[r2SCAN meta-GGA] cubic TaCo4Au (space group F-43m): colour CIELAB (L*) = 79, colour CIELAB (a*) = 1, colour CIELAB (b*) = 0.00, colour CIELAB (C*) = 1